DFT results

Within vdW-DF3-opt1, ordered Si0.25Ge0.75O2 [P1] (remark: doubtful: it includes the strain energy of another functional's geometry) is found to have a ΔH_mix relative to SiO2 (I-4) and GeO2 (I-4) of 7.892 meV per atom.